{"compound": "Ba2CaAl2As4", "space_group": "#12", "method": "r2SCAN", "directionally averaged hole effective mass (harmonic mean) [m_e]": 0.709}
{"compound": "ordered Hg0.25Mg0.75Te0.5Se0.5", "space_group": "#38", "method": "LDA", "directionally averaged hole effective mass (harmonic mean) [m_e]": 0.238, "Voigt–Reuss–Hill shear modulus [GPa]": 13.73, "polycrystalline Young's modulus (Hill) [GPa]": 37.41, "highest phonon frequency at q = 0 for the cell used in the calculation [cm^-1]": 298.0, "energy of mixing ΔE_mix (reference states: HgMg3Te4 and HgMg3Se4, both in space group Amm2) [meV atom⁻¹]": 14.29, "ν_VRH": 0.363}
{"compound": "CsCd2BO3Cl2", "space_group": "R32", "method": "r2SCAN", "directionally averaged hole effective mass (harmonic mean) [m_e]": 2.166, "highest phonon frequency at q = 0 for the cell used in the calculation [cm^-1]": 1236}
{"compound": "CaZrP2O8", "space_group": "#12", "method": "PBEsol", "remark": "doubtful", "directionally averaged hole effective mass (harmonic mean) [m_e]": 3.418}
{"compound": "LaYSe3", "space_group": "Fdd2", "method": "PBEsol", "directionally averaged hole effective mass (harmonic mean) [m_e]": 0.630, "Voigt–Reuss–Hill shear modulus [GPa]": 20.55, "polycrystalline Young's modulus (Hill) [GPa]": 52.44, "highest phonon frequency at q = 0 for the cell used in the calculation [cm^-1]": 215.7, "energy of mixing ΔE_mix (reference states: La2Se3 and Y2Se3, both in space group Fddd) [meV atom⁻¹]": 18.17, "ν_VRH": 0.276}
{"compound": "CdThBr6", "space_group": "#12", "method": "TASK", "directionally averaged hole effective mass (harmonic mean) [m_e]": 1.978}
{"compound": "CsTl2NbTe4", "space_group": "#121", "method": "AM05", "directionally averaged hole effective mass (harmonic mean) [m_e]": 0.504}
{"compound": "SrCa2N2", "space_group": "#164", "method": "PBEsol", "directionally averaged hole effective mass (harmonic mean) [m_e]": 1.429, "Voigt–Reuss–Hill shear modulus [GPa]": 30.39, "polycrystalline Young's modulus (Hill) [GPa]": 79.51, "c11 [GPa]": 127.1, "c12 [GPa]": 53.70}